Computed values

a collision-limit estimate on r²SCAN-D4//PBE0-D3(BJ) predicts that the gas-phase reaction RhCp(CO)(NCMe) → RhCp(CO) + MeCN (NCMe: acetonitrile) (remark: not checked against measurements; the program warned about an electronic state; a ground state's spin is unsure) has a log10 k_∞ (s⁻¹), upper bound, 200 °C of 1.6, a log10 k_∞ (s⁻¹), upper bound, 300 °C of 4.4 and a log10 k_∞ (s⁻¹), upper bound, 400 °C of 6.4.

a collision-limit estimate on CCSD(T)//PBE0-D3(BJ) predicts that the gas-phase reaction WF6(NHMe2) → WF6 + HNMe2 (remark: not checked against measurements) has a log10 k_∞ (s⁻¹), upper bound, 200 °C of 12.0.

a collision-limit estimate on CCSD(T)//PBE0-D3(BJ) predicts that the gas-phase reaction GaMe2Br → GaMeBr + Me (remark: not checked against measurements) has a log10 k_∞ (s⁻¹), upper bound, 200 °C of -16.4, a log10 k_∞ (s⁻¹), upper bound, 300 °C of -10.3 and a log10 k_∞ (s⁻¹), upper bound, 400 °C of -6.0.

a collision-limit estimate on CCSD(T)//PBE0-D3(BJ) gives the gas-phase reaction SeH(nPr) → SeH + nPr (remark: not checked against measurements) a log10 k_∞ (s⁻¹), upper bound, 200 °C of -11.1, a log10 k_∞ (s⁻¹), upper bound, 300 °C of -6.0 and a log10 k_∞ (s⁻¹), upper bound, 400 °C of -2.5.

a collision-limit estimate on CCSD(T)//PBE0-D3(BJ) predicts that the gas-phase reaction SiH3(dmae) → SiH3 + dmae (dmae: 2-dimethylaminoethoxo) (remark: not checked against measurements) has a log10 k_∞ (s⁻¹), upper bound, 200 °C of -32.3, a log10 k_∞ (s⁻¹), upper bound, 300 °C of -23.3 and a log10 k_∞ (s⁻¹), upper bound, 400 °C of -16.9.

a collision-limit estimate on CCSD(T)//PBE0-D3(BJ) predicts that the gas-phase reaction GaMe2(NEtMe) → GaMe(NEtMe) + Me (remark: not checked against measurements) has a log10 k_∞ (s⁻¹), upper bound, 200 °C of -17.9, a log10 k_∞ (s⁻¹), upper bound, 300 °C of -11.6 and a log10 k_∞ (s⁻¹), upper bound, 400 °C of -7.2.

a collision-limit estimate on ωB97M-V//PBE0-D3(BJ) gives the gas-phase reaction VCl3(SMe) → VCl3 + SMe (remark: not checked against measurements; unsure, as CCSD(T) disagrees) a log10 k_∞ (s⁻¹), upper bound, 200 °C of -2.8, a log10 k_∞ (s⁻¹), upper bound, 300 °C of 0.9 and a log10 k_∞ (s⁻¹), upper bound, 400 °C of 3.5.

a collision-limit estimate on ωB97M-V//PBE0-D3(BJ) predicts that the gas-phase reaction AsCl2(NHMe) → AsCl2 + NHMe (remark: not checked against measurements) has a log10 k_∞ (s⁻¹), upper bound, 200 °C of -10.7, a log10 k_∞ (s⁻¹), upper bound, 300 °C of -5.6 and a log10 k_∞ (s⁻¹), upper bound, 400 °C of -2.0.

a collision-limit estimate on ωB97M(2)//PBE0-D3(BJ) predicts that the gas-phase reaction TaF2Cl3 → TaF2Cl2 + Cl (remark: not checked against measurements) has a log10 k_∞ (s⁻¹), upper bound, 200 °C of -25.4, a log10 k_∞ (s⁻¹), upper bound, 300 °C of -17.8 and a log10 k_∞ (s⁻¹), upper bound, 400 °C of -12.6.

a collision-limit estimate on CCSD(T)//PBE0-D3(BJ) gives the gas-phase reaction Si(NH2)(NMe2)3 → Si(NMe2)3 + NH2 (remark: not checked against measurements) a log10 k_∞ (s⁻¹), upper bound, 200 °C of -31.8, a log10 k_∞ (s⁻¹), upper bound, 300 °C of -23.0 and a log10 k_∞ (s⁻¹), upper bound, 400 °C of -16.8.

a collision-limit estimate on CCSD(T)//PBE0-D3(BJ) gives the gas-phase reaction ZrCp2Me2 → ZrCpMe2 + Cp (remark: not checked against measurements) a log10 k_∞ (s⁻¹), upper bound, 200 °C of -26.5, a log10 k_∞ (s⁻¹), upper bound, 300 °C of -18.1 and a log10 k_∞ (s⁻¹), upper bound, 400 °C of -12.2.

a collision-limit estimate on ωB97M-V//PBE0-D3(BJ) gives the gas-phase reaction Mn(SiH3)(CO)5 → Mn(CO)5 + SiH3 (remark: not checked against measurements) a log10 k_∞ (s⁻¹), upper bound, 200 °C of -11.1, a log10 k_∞ (s⁻¹), upper bound, 300 °C of -6.1 and a log10 k_∞ (s⁻¹), upper bound, 400 °C of -2.5.

a collision-limit estimate on ωB97M-V//PBE0-D3(BJ) gives the gas-phase reaction HfF(OMe)3 → HfF(OMe)2 + OMe (remark: not checked against measurements) a log10 k_∞ (s⁻¹), upper bound, 200 °C of -33.8, a log10 k_∞ (s⁻¹), upper bound, 300 °C of -24.3 and a log10 k_∞ (s⁻¹), upper bound, 400 °C of -17.7.

a collision-limit estimate on ωB97M-V//PBE0-D3(BJ) predicts that the gas-phase reaction InMe(OMe)2 → InMe(OMe) + OMe (remark: not checked against measurements) has a log10 k_∞ (s⁻¹), upper bound, 200 °C of -14.2, a log10 k_∞ (s⁻¹), upper bound, 300 °C of -8.5 and a log10 k_∞ (s⁻¹), upper bound, 400 °C of -4.4.

a collision-limit estimate on ωB97M-V//PBE0-D3(BJ) gives the gas-phase reaction ZnEtCl → ZnCl + Et (remark: not checked against measurements) a log10 k_∞ (s⁻¹), upper bound, 200 °C of -13.1, a log10 k_∞ (s⁻¹), upper bound, 300 °C of -7.5 and a log10 k_∞ (s⁻¹), upper bound, 400 °C of -3.6.

a collision-limit estimate on CCSD(T)//PBE0-D3(BJ) gives the gas-phase reaction [Ta(OH)5]2 → 2 Ta(OH)5 (remark: not checked against measurements) a log10 k_∞ (s⁻¹), upper bound, 200 °C of 4.2, a log10 k_∞ (s⁻¹), upper bound, 300 °C of 7.2 and a log10 k_∞ (s⁻¹), upper bound, 400 °C of 9.3.

a collision-limit estimate on PBE0-D3(BJ) predicts that the gas-phase reaction Si(NMe2)2(OH)2 → Si(NMe2)(OH)2 + NMe2 (remark: not checked against measurements) has a log10 k_∞ (s⁻¹), upper bound, 200 °C of -23.6, a log10 k_∞ (s⁻¹), upper bound, 300 °C of -16.0 and a log10 k_∞ (s⁻¹), upper bound, 400 °C of -10.7.

a collision-limit estimate on ωB97M-V//PBE0-D3(BJ) gives the gas-phase reaction In(acnac)3 → In(acnac)2 + acnac (acnac: 4-methylamino-3-penten-2-onato) (remark: not checked against measurements) a log10 k_∞ (s⁻¹), upper bound, 200 °C of -18.4, a log10 k_∞ (s⁻¹), upper bound, 300 °C of -11.4 and a log10 k_∞ (s⁻¹), upper bound, 400 °C of -6.5.

a collision-limit estimate on ωB97M-V//PBE0-D3(BJ) gives the gas-phase reaction SnCl3(NH2) → SnCl2(NH2) + Cl (remark: not checked against measurements) a log10 k_∞ (s⁻¹), upper bound, 200 °C of -22.1, a log10 k_∞ (s⁻¹), upper bound, 300 °C of -15.3 and a log10 k_∞ (s⁻¹), upper bound, 400 °C of -10.5.

a collision-limit estimate on r²SCAN-D4//PBE0-D3(BJ) gives the gas-phase reaction PH2(NHMe) → PH2 + NHMe (remark: not checked against measurements) a log10 k_∞ (s⁻¹), upper bound, 200 °C of -11.6, a log10 k_∞ (s⁻¹), upper bound, 300 °C of -6.4 and a log10 k_∞ (s⁻¹), upper bound, 400 °C of -2.7.

a collision-limit estimate on r²SCAN-D4//PBE0-D3(BJ) predicts that the gas-phase reaction [ZnHBr]2 → 2 ZnHBr (remark: not checked against measurements) has a log10 k_∞ (s⁻¹), upper bound, 200 °C of 8.3, a log10 k_∞ (s⁻¹), upper bound, 300 °C of 9.7 and a log10 k_∞ (s⁻¹), upper bound, 400 °C of 10.7.

a collision-limit estimate on CCSD(T)//PBE0-D3(BJ) gives the gas-phase reaction YCl3(NCMe) → YCl3 + MeCN (NCMe: acetonitrile) (remark: not checked against measurements) a log10 k_∞ (s⁻¹), upper bound, 200 °C of 2.2, a log10 k_∞ (s⁻¹), upper bound, 300 °C of 4.7 and a log10 k_∞ (s⁻¹), upper bound, 400 °C of 6.5.

a collision-limit estimate on ωB97M-V//PBE0-D3(BJ) gives the gas-phase reaction SrI2 → SrI + I (remark: not checked against measurements) a log10 k_∞ (s⁻¹), upper bound, 200 °C of -22.6, a log10 k_∞ (s⁻¹), upper bound, 300 °C of -15.9 and a log10 k_∞ (s⁻¹), upper bound, 400 °C of -11.2.

a collision-limit estimate on ωB97M-V//PBE0-D3(BJ) gives the gas-phase reaction SnMe4 → SnMe3 + Me (remark: not checked against measurements) a log10 k_∞ (s⁻¹), upper bound, 200 °C of -13.7, a log10 k_∞ (s⁻¹), upper bound, 300 °C of -8.0 and a log10 k_∞ (s⁻¹), upper bound, 400 °C of -4.1.

a collision-limit estimate on ωB97M-V//PBE0-D3(BJ) gives the gas-phase reaction W(C2Me2)(CO)5 → W(CO)5 + butyne (C2Me2: 2-butyne, butyne: 2-butyne) (remark: not checked against measurements) a log10 k_∞ (s⁻¹), upper bound, 200 °C of 3.6, a log10 k_∞ (s⁻¹), upper bound, 300 °C of 6.1 and a log10 k_∞ (s⁻¹), upper bound, 400 °C of 7.9.

a collision-limit estimate on CCSD(T)//PBE0-D3(BJ) predicts that the gas-phase reaction SeCl(NEt2) → SeCl + NEt2 (remark: not checked against measurements) has a log10 k_∞ (s⁻¹), upper bound, 200 °C of -6.9, a log10 k_∞ (s⁻¹), upper bound, 300 °C of -2.4 and a log10 k_∞ (s⁻¹), upper bound, 400 °C of 0.8.

a collision-limit estimate on r²SCAN-D4//PBE0-D3(BJ) gives the gas-phase reaction CFCl3 → CFCl2 + Cl (remark: not checked against measurements) a log10 k_∞ (s⁻¹), upper bound, 200 °C of -14.9, a log10 k_∞ (s⁻¹), upper bound, 300 °C of -9.2 and a log10 k_∞ (s⁻¹), upper bound, 400 °C of -5.2.

a collision-limit estimate on ωB97M-V//PBE0-D3(BJ) gives the gas-phase reaction GaCl2(iPr-amd) → GaCl2 + iPr-amd (iPr-amd: N,N'-diisopropylacetamidinato) (remark: not checked against measurements) a log10 k_∞ (s⁻¹), upper bound, 200 °C of -25.1, a log10 k_∞ (s⁻¹), upper bound, 300 °C of -17.1 and a log10 k_∞ (s⁻¹), upper bound, 400 °C of -11.5.

a collision-limit estimate on CCSD(T)//PBE0-D3(BJ) predicts that the gas-phase reaction Li(OH) → Li + OH (remark: not checked against measurements) has a log10 k_∞ (s⁻¹), upper bound, 200 °C of -31.3, a log10 k_∞ (s⁻¹), upper bound, 300 °C of -23.1 and a log10 k_∞ (s⁻¹), upper bound, 400 °C of -17.3.

a collision-limit estimate on r²SCAN-D4//PBE0-D3(BJ) gives the gas-phase reaction RhCl(PF3)2 → Rh(PF3)2 + Cl (remark: not checked against measurements) a log10 k_∞ (s⁻¹), upper bound, 200 °C of -24.2, a log10 k_∞ (s⁻¹), upper bound, 300 °C of -17.0 and a log10 k_∞ (s⁻¹), upper bound, 400 °C of -11.9.

a collision-limit estimate on r²SCAN-D4//PBE0-D3(BJ) gives the gas-phase reaction SOCl2 → SCl2 + O (remark: not checked against measurements) a log10 k_∞ (s⁻¹), upper bound, 200 °C of -33.4, a log10 k_∞ (s⁻¹), upper bound, 300 °C of -24.6 and a log10 k_∞ (s⁻¹), upper bound, 400 °C of -18.4.

a collision-limit estimate on CCSD(T)//PBE0-D3(BJ) gives the gas-phase reaction AgBr → Ag + Br (remark: not checked against measurements) a log10 k_∞ (s⁻¹), upper bound, 200 °C of -15.3, a log10 k_∞ (s⁻¹), upper bound, 300 °C of -10.1 and a log10 k_∞ (s⁻¹), upper bound, 400 °C of -6.5.